When sodium phosphide (NaP3) in C2/m, No. 12 is calculated with PBEsol (remark: doubtful), the unit-cell parameter c is 5.942 angstrom and the β (conventional cell) is 112.3 °.

We ran MACE-MPA-0 (machine-learned potential) on Be2SnGeBi4 in I-4, No. 82 and found that its atomic volume is 30 Å^3/atom.

We ran HSE06 on sodium gold iodide (Na4AuI5) in R-3m, No. 166 and found that its E_f is -1.1 eV/atom.

When strontium lanthanum tin oxide (SrLa2SnO6) in R3, No. 146 (+2% (0001) biaxial strain) is calculated with r2SCAN, the directionally averaged hole effective mass (harmonic mean) is 1.578 m₀, the strain energy E_s is 8.891 meV atom⁻¹ and the average in-plane stress (σ_xx + σ_yy)/2 (tensile > 0) is 4.621 GPa.

When cadmium gold fluoride (CdAuF5) in P-1, No. 2 (with the lattice vectors of CaAuF5) is calculated with HSE06, the calculated minimum direct band gap is 4.388 eV, the modulus of rigidity (Hill average) is 10.44 GPa, the Young's modulus (Voigt–Reuss–Hill average) is 25.51 GPa, the ν_VRH is 0.222, the longitudinal wave velocity of the polycrystalline aggregate is 2.379 km/s and the isotropic aggregate V_S is 1.423 km/s.

We ran PBEsol on SiC in P3m1, No. 156 and found that its E_f is -0.3 eV/atom. As measured, SiC (cubic, beta, F-43m) has a formation enthalpy of -65.3 kJ/mol (298.15 K).

We ran SevenNet-l3i5 (machine-learned potential) on Zn8S3O2SeTe2 in Pmm2, No. 25 and found that its modulus of rigidity (Hill average) is 18.13 GPa, its Young's modulus (Voigt–Reuss–Hill average) is 49.91 GPa, its ν_VRH is 0.376, its longitudinal wave velocity of the polycrystalline aggregate is 4.283 km/s, its isotropic aggregate V_S is 1.909 km/s and its θ_D^el is 234.1 K.

We ran PET-OMat-S (machine-learned potential) on Ga4B3N6Sb in R3m and found that its E_f is -0.2 eV/atom.

We ran PBEsol on NaAg3HfS4 in P-43m (remark: without LO-TO splitting) and found that its top zone-centre optical mode is 374 cm-1.

When the Al-Ni-Ag compound Al4Ni3Ag in P-4m2, No. 115 (uniaxial strain ε = -0.8% along [001]) is calculated with HSE06, the calculated energy gap is 0.0 eV.

When the Cd-Hf-Mo compound CdHf2Mo in P4/mmm, No. 123 is calculated with PBEsol, the E_f is -0.1 eV/atom.

When lutetium zirconium arsenide (Lu3ZrAs4) in Cmmm, No. 65 (with the lattice vectors of Y3ZrAs4) is calculated with PBEsol, the K_0 is 77 GPa.

We ran N12 on the Ni-Al compound Ni2Al3 in I4/mmm, No. 139 (+2.4% strain along [100], no Poisson relaxation) and found that its calculated energy gap is 0.0 eV.

When HgGe2SnS4 in Cmmm, No. 65 is calculated with rMS-RPBEl (remark: doubtful: it includes the strain energy of another functional's geometry), the E_f is 0.0 eV/atom.

We ran OFR2 on tantalum nickel germanide (TaNiGe) in P-62m, No. 189 and found that its DOS near E_F (about ±0.2 eV) is 0.732 states/eV per atom and its energy difference ΔE with respect to the Pnma phase is 83.39 meV atom⁻¹.

When the Nb-Ag-Au compound Nb16AgAu in C2/m, No. 12 is calculated with PBEsol, the atomic volume is 17 Å^3/atom.

When K2Au4AsP in P1, No. 1 is calculated with vdW-DF-cx (remark: doubtful: it includes the strain energy of another functional's geometry), the E_f is -0.1 eV/atom.

When nickel aluminum chloride (NiAlCl6) in C2/m, No. 12 (+4.5% (100) biaxial strain) is calculated with optPBE-vdW, the net magnetization is 0.1 Bohr magnetons per atom.

We ran PBEsol+U on BaLaNiSbO6 in Cm, No. 8 and found that its maximum atom-resolved spin moment is 1.734 μB.

We ran r2SCAN on the Ca-Ag-Sn compound Ca3Ag2Sn in P4/mmm, No. 123 (with the lattice vectors of Ca3Ag2Ga) and found that its DOS near E_F (about ±0.2 eV) is 0.475 states/eV per atom.

We ran PBEsol on the Y-Li-Ga compound YLiGa in C2/m, No. 12 and found that its DOS near E_F (about ±0.2 eV) is 0.598 states/eV per atom, its modulus of rigidity (Hill average) is 23.81 GPa, its Young's modulus (Voigt–Reuss–Hill average) is 62.18 GPa, its ν_VRH is 0.305, its longitudinal wave velocity of the polycrystalline aggregate is 4.320 km/s and its isotropic aggregate V_S is 2.286 km/s.

We ran WC on strontium scandium ruthenium oxide (Sr2ScRuO6) in P-1, No. 2 and found that its calculated energy gap is 0.0 eV.

We ran PBEsol on kesterite Cu2ZnSiS4 in I-4, No. 82 and found that its length of lattice vector a is 5.223 angstrom, its unit-cell parameter c is 10.32 angstrom, its theoretical density is 4.115 g/cm3 and its avg. NN distance r_NN is 2.205 angstrom. In the lab, Cu2ZnSiS4 (β, orthorhombic) shows a density of 3.981 g/cm³ (180 K, X-ray density).

When lanthanum cobalt arsenide (LaCoAs) in I41md, No. 109 is calculated with OFR2, the atomic volume is 20 Å^3/atom.